the reaction H2O2* → 2 OH* on Ir(111) precovered with 7.8 CO per nm², 1.03 nm² cell by harmonic transition-state theory on optB88-vdW//rev-vdW-DF2 (remark: the same calculation in rev-vdW-DF2 missed its lab check on clean surfaces' barriers; the layer rearranges into a higher form than its reference, and a lower one may exist; any barrier to entering the layer is left out) -> log10 of the reactive sticking probability at 300 °C, assuming no blocking by the layer -0.7
reaction (CH3)3CNH2* → CH3C(CH2)(CH3)NH2* + H* on Ru(0001) precovered with 1.3 COD per nm², 1.59 nm² cell, cod: 1,5-cyclooctadiene by harmonic transition-state theory on rev-vdW-DF2 (remark: this method missed its lab check on clean surfaces' barriers; any barrier to entering the layer is left out; may be too fast, as any rise to the separated fragments isn't counted) -> log10 of the reactive sticking probability at 300 °C, assuming no blocking by the layer -0.1
the reaction Ni(CH2CHCH2)(Cp)* → Ni(cyclo[CCHCHCHCH])(CH2CHCH2)* + H* on Ni-terminated δ-Ni2Si(100) (axes b < a < c) precovered with 22.9 Ni per nm², 1.05 nm² cell by harmonic transition-state theory on rev-vdW-DF2 (remark: this method missed its lab check on clean surfaces' barriers; the program warned about an electronic state; may be too fast, as any rise to the separated fragments isn't counted) -> base-10 logarithm of the reactive sticking coefficient at 300 °C 0.0
reaction H2O2* → 2 OH* on Rh(111) precovered with 1.3 hfac per nm², 1.57 nm² cell, hfac: hexafluoroacetylacetonate by harmonic transition-state theory on optB88-vdW//rev-vdW-DF2 (remark: the same calculation in rev-vdW-DF2 missed its lab check on clean surfaces' barriers; any barrier to entering the layer is left out; the saddle is mainly another motion than the bond's breaking) -> log10 of the reactive sticking probability at 300 °C, assuming no blocking by the layer 0.0
reaction Ni(CH2CHCH2)(Cp)* → Ni(Cp)* + CH2CHCH2* on Ni/Si-terminated NiSi(111) precovered with 2.6 H per nm², 1.16 nm² surface supercell by harmonic transition-state theory on r2SCAN+rVV10//rev-vdW-DF2 (remark: the same calculation in rev-vdW-DF2 missed its lab check on clean surfaces' barriers; the barrier may be too high, as the path starts above the reactants' lowest state; the layer rearranges into a higher form than its reference, and a lower one may exist; may be too fast, as any rise to the separated fragments isn't counted) -> log10 of the reactive sticking probability at 300 °C, assuming no blocking by the layer -0.7
CH3CH(CH3)OH* → CH3CH(CH2)OH* + H* on Mo(110) precovered with 5.3 Br/nm², 1.12 nm² surface supercell by harmonic transition-state theory on rev-vdW-DF2 (remark: this method missed its lab check on clean surfaces' barriers; any barrier to entering the layer is left out; may be too fast, as any rise to the separated fragments isn't counted) -> log10 of the reactive sticking probability at 300 °C, assuming no blocking by the layer -5.2
Al(Me-amd)(CH3)2* → Al(CH3)2* + Me-amd* on Al/Sc-terminated Al3Sc(111), Me-amd: N,N'-dimethylacetamidinate by harmonic transition-state theory on optB88-vdW//rev-vdW-DF2 (remark: the same calculation in rev-vdW-DF2 missed its lab check on barriers) -> base-10 logarithm of the reactive sticking coefficient at 300 °C -0.4
the reaction SiH3N(CH3)2* → N(CH3)2* + SiH3* on Si-terminated tetragonal MoSi2(112) precovered with 16.9 Si per nm², 1.24 nm² cell by harmonic transition-state theory on r2SCAN+rVV10//rev-vdW-DF2 (remark: the same calculation in rev-vdW-DF2 missed its lab check on clean surfaces' barriers; the layer has a lower arrangement that the search missed; the surface itself rearranges; the layer rearranges into a lower form than its reference; may be too fast, as any rise to the separated fragments isn't counted) -> base-10 logarithm of the reactive sticking coefficient at 300 °C 0.0